Computed values

We ran transition-state theory on PBEsol with r2SCAN+rVV10's prefactor on a single Al adatom at a triangular-microfacet step edge (B step) on the (111) face of Ir (remark: the same calculation in r2SCAN+rVV10 missed its lab check on barriers) and found that its jump rate per path parallel to the step at its foot, 25 °C is 1.6e+07 s⁻¹, its jump rate per path parallel to the step at its foot, 100 °C is 1.8e+08 s⁻¹, its jump rate per path parallel to the step at its foot, 250 °C is 2.9e+09 s⁻¹ and its jump rate per path parallel to the step at its foot, 400 °C is 1.3e+10 s⁻¹.